First-principles data

With r²SCAN+rVV10, we obtain for the (112) surface of Ba2BiInS5 [Cmc21] a surface energy per unit area of 0.70 J/m2.
With r2SCAN, we obtain for a (211)-oriented surface of tetragonal Zn2SiSe4 [I-42m] a surface energy per unit area of 0.44 J/m2.
Calculations on a (131)-oriented surface of orthorhombic CaNb2O4 [Cmcm] with r2SCAN yield a surface energy per unit area of 1.23 J/m2.
With r²SCAN+rVV10, we obtain for a (111)-oriented surface of cubic Pt9As6Te2 [Fm-3m] a surface energy per unit area of 0.76 J/m2.